Simulation summary

r2SCAN meta-GGA run on Mn replacing Si at the NiSi2(111)/α-quartz SiO2(0001) coincidence interface (Si-terminated NiSi2, O-terminated SiO2), 1 solute per 0.88 nm², 7:4 surface unit cell match, twist angle 19.1°, SiO2 strain 2.4% and 2.4% (remark: this method missed its lab check; an idealized interface, with no sites tried inside the SiO2; the partner has distorted; the conductor would break within itself first; the bare oxygen-rich face may have a lower form) finished: Rice-Wang embrittlement energy per solute atom, signed negative for embrittlers and positive for cohesion enhancers, solute ending up on the NiSi2 fracture surface = -0.52 eV, solute-induced change in the work of separation per unit area, with the solute left on the NiSi2 fracture surface = -0.09 J m-2